Calculated properties

Task: estimate the HSE06+D3 result for monoclinic Pb$_{7}$Bi$_{4}$Se$_{13}$ in C2/m.
Answer: ΔE$_{f}$ -0.52 eV/atom